Calculated properties

Formula & Space group & Case & Method & Result \\
\hline
Pt2CaGeSi & P4/nmm & (100) surface, 8.5 Å thick & DFT (PBEsol) & electron work function 4.19 eV \\
AlVTa & Imma & neutral tantalum-on-vanadium antisite defect (Ta_V), 36-atom supercell & BLYP & DOS within ~0.4 eV of EF 0.818 states/eV per atom \\